First-principles data

Calculations on Li7Cu2N3 (R-3m) with MACE-MPA-0+D3(BJ) (machine-learned potential) (remark: without LO-TO splitting) yield a maximum zone-center phonon frequency (no LO-TO splitting) of 875 cm^-1.
With PBEsol, we obtain for MnTe (Cmcm) (-3% uniaxial strain along [010]) a density of electronic states g(E) within roughly 0.4 eV on either side of the Fermi level of 0.724 states/eV per atom, a largest local magnetic moment (spin contribution) of 3.447 μB, a strain energy Es of 4.160 meV atom⁻¹ and a uniaxial stress (tension positive) of -1.903 GPa. Measurements on unstrained MnTe (NiAs type, P63/mmc) find an ordered moment of 5 μB (for Mn).
With vdW-DF-cx, we obtain for PdCoSi4 (R-3m) a density of electronic states g(E) within roughly 0.2 eV on either side of the Fermi level of 0.177 states/eV per atom.
Calculations on ordered In1.5Ga0.5O3 (R3) with HSE06 yield a theoretical minimum direct band gap of 3.124 eV.
With PBEsol, we obtain for 24R-SiC (R3m) (+2% biaxial strain in the (0001) plane) a hole conductivity effective mass (directional harmonic mean) of 0.512 m_0, a strain energy Es of 14.60 meV atom⁻¹ and an average in-plane stress (tensile positive) of 10.94 GPa. When unstrained SiC (4H, P63mc) is measured, the hole mass is 1 m_e (300 K).
With r2SCAN, we obtain for SnSi5 (P3m1) (-1.2% biaxial strain in the (0001) plane) an atomic volume of 21.9 Å³ per atom.
Calculations on Li2BiNbO6 (R-3) with LDA yield a hole conductivity effective mass (directional harmonic mean) of 2.583 m_0.
With PBEsol, we obtain for Cu8O3S (P-42m) (-1% uniaxial strain along [110]) a theoretical minimum direct band gap of 0.669 eV.
Calculations on K2TaNbO6 (R3m) (-3% biaxial strain in the (11-20) plane) with PBE yield a strain energy Es of 22.78 meV atom⁻¹ and an average in-plane stress (tensile positive) of -10.14 GPa.
With RPBE, we obtain for oP10-FeB4 (at 7.5 GPa) a density of electronic states g(E) within roughly 0.2 eV on either side of the Fermi level of 0.335 states/eV per atom.
Calculations on InAlNSb (R3m) with PBEsol yield an atomic volume of 21.4 Å³ per atom.
Calculations on Au4In3Sn (Pmm2) (-1.5% biaxial strain in the (010) plane) with PBE yield a theoretical Eg of 0.00 eV.
With AM05, we obtain for LiTaF3 (P6_3/mmc) (remark: doubtful: it includes the strain energy of another functional's geometry) a formation energy per atom of -1.83 eV/atom.
With PBEsol, we obtain for CuInW2O8 (P2) a density of 8.115 g/cc, a mean nearest-neighbour distance of 1.899 Å, a length of lattice vector a of 4.779 Å, a lattice constant b of 5.789 Å, a length of lattice vector c of 4.986 Å and a lattice angle β of the conventional cell of 91.21 deg.
With SevenNet-0 (machine-learned potential), we obtain for CdHgZn2S4 (P3m1) (+2.4% biaxial strain in the (0001) plane, other dimensions held) a lowest q = 0 optical phonon frequency ν_opt (minus sign if imaginary) of 32.01 cm^-1.
Calculations on W2MoSi6 (C222) (-0.75% biaxial strain in the (001) plane) with MACE-MPA-0 (machine-learned potential) yield a strain energy Es of 2.598 meV atom⁻¹ and an average in-plane stress (tensile positive) of -4.203 GPa.
Calculations on Mg3CdZn4O8 (Pm) with PET-OMAD-S+D3(BJ) (machine-learned potential) yield an atomic volume of 12.1 Å³ per atom.
With r2SCAN+rVV10, we obtain for SnMoSe4 (P2/m) a formation energy per atom of -0.38 eV/atom.
With WC, we obtain for GeSiCSn (P3m1) a density of electronic states g(E) within roughly 0.2 eV on either side of the Fermi level of 0.178 states/eV per atom.
With r2SCAN, we obtain for TaW2N3 (R32) (+2% biaxial strain in the (0001) plane) an out-of-plane strain normal to (0001) of -1.317 %.
With MACE-MPA-0 (machine-learned potential), we obtain for La2CdGeO6 (P4/mmm) a lowest q = 0 optical phonon frequency ν_opt (minus sign if imaginary) of -205.1 cm^-1.
With PET-OMat-S (machine-learned potential), we obtain for ordered Ge0.5Si0.5O2 (C222_1) (+1% uniaxial strain along [001]) an atomic volume of 15.5 Å³ per atom.
Calculations on Ru5Ni (P-3m1) with PBE yield a density of electronic states g(E) within roughly 0.4 eV on either side of the Fermi level of 1.028 states/eV per atom.
Calculations on NaSbO3 (P4/mbm) with r2SCAN yield an energy relative to the Pnma phase of 29.57 meV atom⁻¹.